Calculated properties

r2SCAN + a Boltzmann size-effect model gives V (No. 229) (no grain boundaries, completely diffuse surface scattering, orientation average) (remark: not checked against measurements; the mean free path is too short for Boltzmann transport to be reliable) a square-wire resistivity at 295 K and 5 nm linewidth of 36.0 micro-ohm cm, a square-wire resistivity at 295 K and 10 nm linewidth of 32.6 micro-ohm cm, a square-wire resistivity at 295 K and 20 nm linewidth of 31.0 micro-ohm cm and a square-wire resistivity at 295 K and 50 nm linewidth of 30.1 micro-ohm cm. r2SCAN + a Boltzmann size-effect model predicts that C15 Al2Ca (no grain boundaries, completely diffuse surface scattering, orientation average) (remark: not checked against measurements; its bulk resistivity comes from a calculation that missed its lab check) has a square-wire resistivity at 295 K and 5 nm linewidth of 32.5 micro-ohm cm, a square-wire resistivity at 295 K and 10 nm linewidth of 21.0 micro-ohm cm, a square-wire resistivity at 295 K and 20 nm linewidth of 15.2 micro-ohm cm and a square-wire resistivity at 295 K and 50 nm linewidth of 11.9 micro-ohm cm.